Computed values

* amorphous Ge37Sb14Te39Se10: r2SCAN+rVV10 (remark: a learned potential made the glass) material density 5.540 g/cm3, Young's modulus 28.8 GPa, mean number of nearest neighbours 2.97, average bond length 2.709 Å, formation energy E_f 0.0199 eV/atom
* amorphous 52.5B2O3·11.5Al2O3·21.3MgO·14.8SiO2: r2SCAN with HSE06's shift (remark: a learned potential made the glass) calculated Tauc gap 7.10 eV, RI at 633 nm 1.519
* amorphous 51.4ZrO2·11.7La2O3·19SiO2·17.9BaO: r2SCAN with HSE06's shift (remark: a learned potential made the glass) calculated Tauc gap 5.36 eV, RI at 633 nm 1.959
* amorphous 54MgO·37SiO2·9TiO2: r²SCAN (remark: a learned potential made the glass) energy of formation -2.954 eV/atom
* amorphous 58Ta2O5·26Al2O3·16Y2O3: r2SCAN with HSE06's shift (remark: a learned potential made the glass) calculated Tauc gap 4.85 eV, RI at 633 nm 1.997
* amorphous Al60La33Si7 oxide: r2SCAN+rVV10 (remark: a learned potential made the glass) material density 4.354 g/cm3, Young's modulus 97.2 GPa, average cation coordination 5.18, average bond length 2.102 Å, formation energy E_f -3.41 eV/atom
* amorphous 70Al2O3·30La2O3: r2SCAN+rVV10 (remark: a learned potential made the glass) material density 4.305 g/cm3, Young's modulus 106 GPa, average cation coordination 5.13, average bond length 2.084 Å, formation energy E_f -3.40 eV/atom
* amorphous 63.8HfO2·29.8ZrO2·6.4Al2O3: r2SCAN+rVV10 (remark: a learned potential made the glass) material density 7.854 g/cm3, Young's modulus 147 GPa, average cation coordination 6.28, average bond length 2.095 Å, formation energy E_f -3.65 eV/atom
* amorphous La0.61Al0.29Ba0.1O0.866N0.389: r²SCAN (remark: a learned potential made the glass) static k value 23.8
* amorphous Si79Zr14Ba7 oxynitride with 77% N: r2SCAN+rVV10 (remark: a learned potential made the glass) material density 3.659 g/cm3, Young's modulus 171 GPa, average cation coordination 4.62, average bond length 1.982 Å, formation energy E_f -1.59 eV/atom
* amorphous Si43Se57: r²SCAN (remark: a learned potential made the glass) static k value 6.52
* amorphous 42.9Al2O3·57.1SiO2: r²SCAN (remark: a learned potential made the glass) static k value 6.40
* amorphous Ge21Te51Se28: r2SCAN with HSE06's shift (remark: a learned potential made the glass; this method failed a lab check: Tauc gap, between like materials) calculated Tauc gap 0.880 eV
* amorphous 45.8La2O3·26SiO2·21.4HfO2·6.9Al2O3: r2SCAN+rVV10 (remark: a learned potential made the glass) material density 5.989 g/cm3, Young's modulus 90.2 GPa, average cation coordination 6.15, average bond length 2.304 Å, formation energy E_f -3.61 eV/atom
* amorphous Si64B24Al7P5 oxide: r2SCAN+rVV10 (remark: a learned potential made the glass) material density 2.161 g/cm3, Young's modulus 50.7 GPa, average cation coordination 3.76, average bond length 1.574 Å, formation energy E_f -2.84 eV/atom
* amorphous Si15Se57.8Te27.2: r2SCAN+D3 (remark: a learned potential made the glass) calculated Eg excluding tail states 1.40 eV
* Si0.77Ca0.09B0.08Zr0.06OxNy glass (N/(N+O) = 0.77): r²SCAN (remark: a learned potential made the glass) static k value 8.96
* Cu62Y38 glass: r²SCAN (remark: a learned potential made the glass) material density 6.384 g/cm3, mean number of nearest neighbours 11.5, average bond length 2.956 Å, formation energy E_f -0.165 eV/atom
* amorphous 70GeO2·30ZnO: r²SCAN (remark: a learned potential made the glass) static k value 9.07
* amorphous Ge50As19Se31: r2SCAN+rVV10 (remark: a learned potential made the glass) material density 4.940 g/cm3, Young's modulus 42.8 GPa, mean number of nearest neighbours 3.22, average bond length 2.473 Å, formation energy E_f -0.0248 eV/atom
* amorphous Mo74Co12N14: r²SCAN (remark: a learned potential made the glass) material density 9.510 g/cm3, mean number of nearest neighbours 11.7, average bond length 2.736 Å, formation energy E_f 0.129 eV/atom
* amorphous Sn47In27Ga26 oxide: r2SCAN+rVV10 (remark: a learned potential made the glass) material density 6.371 g/cm3, Young's modulus 118 GPa, average cation coordination 5.52, average bond length 2.055 Å, formation energy E_f -1.82 eV/atom
* amorphous Ge26Te49S25: r2SCAN with HSE06's shift (remark: a learned potential made the glass; this method failed a lab check: Tauc gap, between like materials) calculated Tauc gap 0.847 eV
* amorphous Ge27Sb13Se40S20: r2SCAN with HSE06's shift (remark: a learned potential made the glass) RI at 1550 nm 2.744
* amorphous Si0.67B0.33O1.38N0.303: r²SCAN (remark: a learned potential made the glass) static k value 4.25
* amorphous 38.2Ta2O5·24.4Y2O3·37.4HfO2: r2SCAN+rVV10 (remark: a learned potential made the glass) material density 7.672 g/cm3, Young's modulus 113 GPa, average cation coordination 6.31, average bond length 2.119 Å, formation energy E_f -3.45 eV/atom
* amorphous 64.4SnO2·22.6ZnO·7.9Ga2O3·5.1Al2O3: r2SCAN with HSE06's shift (remark: a learned potential made the glass) RI at 633 nm 2.006
* amorphous Ge36Se50S14: r²SCAN (remark: a learned potential made the glass) static k value 8.46
* amorphous 50.4Nb2O5·37.6TiO2·12WO3: r²SCAN (remark: a learned potential made the glass) static k value 27.1
* amorphous 68.3ZrO2·19.8Al2O3·12HfO2: r2SCAN with HSE06's shift (remark: a learned potential made the glass) calculated Tauc gap 5.28 eV, RI at 633 nm 2.042
* amorphous 59.2PbO·18.3Bi2O3·22.5SiO2: r2SCAN+rVV10 (remark: a learned potential made the glass) material density 7.451 g/cm3, Young's modulus 34.8 GPa, average cation coordination 4.40, average bond length 2.204 Å, formation energy E_f -1.68 eV/atom
* amorphous Hf50Si30La20 oxide: r2SCAN+rVV10 (remark: a learned potential made the glass) material density 6.707 g/cm3, Young's modulus 108 GPa, average cation coordination 5.79, average bond length 2.118 Å, formation energy E_f -3.52 eV/atom